DFT results

GW (G₀W₀@PBE) run on AlCl3 in No. 12, pressurized to 1 GPa finished: calculated lowest direct band-gap energy E_dir = 7.809 eV
PBE run on Zn6SSe5 in No. 12 (remark: doubtful) finished: density of states within about 0.4 eV of the Fermi energy = 0.217 states/eV per atom
r²SCAN run on ordered GaSe0.5S0.5, nanosheet (remark: doubtful) finished: E_vac − E_CBM = 3.69 eV
PBEsol run on ordered Mg0.25Cd0.25Zn0.5Se in No. 8 finished: average of the 4 shortest interatomic distances from the Se site = 2.527 Å